First-principles data

Q: What does DFT-r2SCAN give for AgAu2Zn5 [I4/mmm]?
A: The states at the Fermi level is 0.23 per eV per atom.